DFT results

Within r²SCAN, ScZrNi4In2 [P-6m2] is found to have a bulk modulus of 135 GPa.
Within r²SCAN, CuPtF6 [Cc] is found to have a formation energy of -1.65 eV/atom.
C4H6PtS6 [P2_1/c] was studied in r2SCAN+rVV10, where its mean Bader basin volume (Pt) equals 22.9 Å³, its mean Bader basin volume (C) equals 10.3 Å³, its mean Bader basin volume (H) equals 6.1 Å³ and its mean Bader basin volume (S) equals 24.2 Å³.
LiTlHfCl6 [P-31c] was studied in r2SCAN+rVV10, where its electron density of states mass equals 3.0 m_e, its effective density of conduction states at 300 K equals 1.3e+20 per cm³, its distance to the next conduction band equals 0.07 eV, its hole mass equals 0.80 m_e, its hole density of states mass equals 0.79 m_e and its effective density of valence states at 300 K equals 1.7e+19 per cm³.
Tl2SrUBr8 [P-1] was studied in r2SCAN+U, where its hole mass (at 5° from [01−1]) equals 3.6 m_e, its hole mass (at 21° from [1−1−1]) equals 6.9 m_e and its hole mass (at 18° from [110]) equals 13 m_e.
RbGaH2AsO4F3 [C2/c] was studied in r²SCAN, where its calculated band gap equals 5.30 eV.
Within r²SCAN, CoCuP [P4/nmm] is found to have a permittivity at 633 nm (ε1) of -3.1 and a permittivity at 633 nm (ε2) of 16.
Within r²SCAN, Cr2CoIr [I4/mmm] is found to have a states at the Fermi level per eV per atom of its element (Cr 3d) of 0.84, a states at the Fermi level per eV per atom of its element (Co 3d) of 0.99 and a states at the Fermi level per eV per atom of its element (Ir 5d) of 0.70.
CsK2NpO5 [Immm] was studied in r²SCAN, where its quadrupole coupling size (K) equals 2.83 MHz, its highest NQR line (K) equals 1.52 MHz, its field gradient Vzz (Np) equals -47.0 ×10²¹ V/m² and its field gradient's asymmetry (Np) equals 0.02.
Ta2Sb5S12 [C2/m] was studied in r2SCAN+rVV10, where its states at Fermi level with spin-orbit coupling equals 0.18 per eV per atom.
Within r²SCAN, Ru2IrGa3 [P4/mmm] is found to have a shear modulus of 105 GPa, a Young's modulus of 274 GPa, a Poisson ratio of 0.31, a density of 12.3 g/cm³, a hydrostatic bulk modulus of 235 GPa and a universal anisotropy index of 0.03.
Ti6CuBi2 [P-62m] was studied in r²SCAN, where its states at the Fermi level equals 0.69 per eV per atom.
Within r²SCAN, BaLaPt2 [P4/mmm] is found to have an interband ε2 (3 eV) of 14 and an interband ε2 (5 eV) of 9.5.
Within r²SCAN, MgHf3Co8 [P3m1] is found to have a log moment slope with log volume of 1.38 and a hydrostatic bulk modulus of 158 GPa.
La3CuN [Pnma] was studied in r²SCAN, where its electrons per atom (filled shells, La 5d) equals 2.0, its band centre from the Fermi level (filled shells, La 5d) equals -1.64 eV, its electrons per atom (filled shells, La 4f) equals 0.2, its band centre from the Fermi level (filled shells, La 4f) equals -1.89 eV, its electrons per atom (filled shells, Cu 3d) equals 9.6 and its band centre from the Fermi level (filled shells, Cu 3d) equals -3.07 eV.
KYPuCl6 [P-31c] was studied in r2SCAN+rVV10 shifted to the HSE06 gap, where its refractive index at 589 nm (across c) equals 1.53 and its refractive index at 589 nm (along c) equals 1.68.
Li2VOF4 [Cc] was studied in r2SCAN+U, where its hole mass (at 2° from a) equals 31 m_e.
Within r²SCAN, LaIr2GaP [P4/nmm] is found to have a states at Fermi level with spin-orbit coupling of 0.54 per eV per atom.
CaZn5Ga7 [Imm2] was studied in r²SCAN, where its states at the Fermi level equals 0.30 per eV per atom.
LaCrMnC2 [I-4m2] was studied in r²SCAN, where its states at the Fermi level equals 0.36 per eV per atom.
Sn3Sb [C222] was studied in r2SCAN+rVV10, where its permittivity at 633 nm (ε1) equals -34 and its permittivity at 633 nm (ε2) equals 24.
Within r2SCAN+rVV10, Tl2InCl5 [C2/c] is found to have a mean Bader charge (Tl) of 0.77 e, a mean Bader charge (In) of 1.75 e and a mean Bader charge (Cl) of -0.66 e.
Within r2SCAN+rVV10, InPSe3S [P1] is found to have an elastic constant (C44) of 21.1 GPa, an elastic constant (C55) of 22.0 GPa, an elastic constant (C66) of 14.2 GPa, an elastic constant (C14) of 1.9 GPa, an elastic constant (C15) of -2.5 GPa and an elastic constant (C16) of 0.3 GPa.
La8RhIrPt2 [P2/m] was studied in r²SCAN, where its resistivity times mean free path along worst axis equals 41.1 ×10⁻¹⁶ Ω m².
Cs2CuMnSe4 [Fddd] was studied in r2SCAN+rVV10, where its nearest neighbours (Mn–Se) equals 2.28 Å, its nearest neighbours (Cu–Se) equals 2.39 Å and its nearest neighbours (Cs–Se) equals 3.59 Å.
Cs2ZrAs2 [Ibam] was studied in r2SCAN+rVV10, where its band centre from the valence band top (filled shells, As 4p) equals -1.61 eV.
Within r²SCAN, LiSr2Pd4As3 [P-4m2] is found to have a colour CIELAB (L*) of 74, a colour CIELAB (a*) of -5, a colour CIELAB (b*) of 10 and a colour CIELAB (C*) of 11.
SrCa2Ag4 [Immm] was studied in r²SCAN, where its electrons per atom (filled shells, Ag 4d) equals 9.9 and its band centre from the Fermi level (filled shells, Ag 4d) equals -5.02 eV.
Within r2SCAN + SOC, Ba3SrSb2O9 [P-3m1] is found to have a valence spin splitting of 0.00 meV, a valence spin splitting coefficient α of 0.00 eV Å, a conduction spin splitting of 0.00 meV and a conduction spin splitting coefficient α of 0.00 eV Å.
Within r2SCAN+rVV10, Cu3SbTe4 [Pmn21] is found to have a mean Bader charge (Cu) of 0.20 e, a mean Bader charge (Sb) of 0.48 e and a mean Bader charge (Te) of -0.27 e.
Within r²SCAN, Y2IrSi3 [P6_3/mmc] is found to have a unscreened plasma energy of free electrons of 2.80 eV, a lowest plasmon of 16.77 eV, a sunlight absorbed by an opaque piece of 49 %, a daylight through a 10 nm film of 26 %, a width of hyperbolic range of 0.00 eV and a mean interband ε2 from 800 to 2500 nm of 25.
Nd3InC [Pm-3m] was studied in r²SCAN, where its mean Bader charge (Nd) equals 1.36 e, its mean Bader charge (In) equals -2.02 e and its mean Bader charge (C) equals -2.05 e.